Q: What does phonons at Γ and the response to a field (r²SCAN) give for CuAu2TaTe4 [P-42c]?
A: The static permittivity, as AMSET was given it is 9.7 and the polar phonon's effective energy is 11 meV.

Task: estimate the hybrid DFT (HSE06) result for SrSn$_2$O$_5$ [Cmcm, no. 63].
Answer: net magnetic moment 0.00 μB per atom

Task: estimate the DFT (r2SCAN) result for CuGaGeSiP$_4$ (1 2 1) [I-4, no. 82].
Answer: surface energy 1.06 J/m²

Q: What does DFT (r2SCAN) give for Sr$_2$AgInP$_2$H$_2$ [P2$_1$/m, no. 11]?
A: The net magnetic moment is 0.00 μB per atom.

Q: What does DFT-PBEsol give for Ca$_3$GeCl$_3$ [Pm-3m, no. 221]?
A: The net magnetic moment is 0.00 μB per atom.

Task: estimate the Boltzmann equation in r²SCAN result for ZnFeS$_2$ [P-4m2, no. 115] (temperature: 300) (remark: without scattering by spins).
Answer: mean lattice thermal conductivity in r2SCAN at 300 K 28.1 W/(m K), lattice thermal conductivity in its worst direction at 300 K by the Boltzmann equation in r2SCAN 27.62 W/(m K) and ratio of the best direction's lattice thermal conductivity to the worst's at 300 K by the Boltzmann equation in r2SCAN 1.06

In the lab, ZnSe (F-43m) shows a thermal conductivity of 0.19 W/(cm K) (300 K, lattice part).
Q: What does Boltzmann equation in PET-MAD, on a structure that the potential relaxed and DFT didn't give for zinc selenide [P4$_2$/mnm, no. 136] (temperature: 300)?
A: The mean lattice thermal conductivity at 300 K by the Boltzmann equation in a learned potential is 7.76 W/(m K), the lattice thermal conductivity in its best direction at 300 K by the Boltzmann equation in a learned potential is 9.90 W/(m K), the lattice thermal conductivity in its worst direction at 300 K by the Boltzmann equation in a learned potential is 6.70 W/(m K), the ratio of the best direction's lattice thermal conductivity to the worst's at 300 K by the Boltzmann equation in a learned potential is 1.48, the mean lattice thermal conductivity with one isotope of each element at 300 K by the Boltzmann equation in a learned potential is 7.99 W/(m K) and the mean width of the phonons, as a share of their frequency, at 300 K by the Boltzmann equation in a learned potential is 2.13 %.

Q: What does r²SCAN+rVV10 give for K$_4$CuIn$_5$Se$_{10}$ [Cc, no. 9]?
A: The computed band gap is 1.89 eV.

Q: What does hybrid DFT (HSE06) give for sodium disilicate [P2$_1$, no. 4]?
A: The computed least direct gap is 6.37 eV.

Task: estimate the r²SCAN+U result for CaMnAlF$_7$ [P2/m, no. 10].
Answer: shear modulus 33 GPa and Young's modulus 85 GPa

Task: estimate the DFT-PBEsol result for LaRu$_2$Ga$_2$B [P4/mmm, no. 123].
Answer: density 8.42 g/cm³, energy above competing phases -94 meV/atom and states at Fermi level 0.26 per eV per atom

Q: What does r²SCAN+U with the gap of HSE06, with independent particles give for Cu$_2$Pd$_3$O$_8$ [Pmn2$_1$, no. 31]?
A: The film's extinction coefficient k at 248 nm is 2.11 and the film's refractive index n at 248 nm is 2.75.

Task: estimate the r²SCAN+rVV10 result for Cu$_3$Cd$_6$In$_3$Sn$_2$S$_{14}$ [P1, no. 1].
Answer: volume 23.5 Å³ per atom

Task: estimate the r²SCAN+rVV10 result for Ga3AlSb4 [I-42m].
Answer: bulk modulus 56 GPa

Q: What does DFT-PBEsol give for SmAuBi$_2$ [P4/nmm, no. 129]?
A: The volume is 25.7 Å³ per atom.

Q: What does DFT (r2SCAN) give for Tm$_5$Mg$_2$S$_8$ [I4/mmm, no. 139] (remark: 4f moments left out)?
A: The net magnetic moment is 0.00 μB per atom.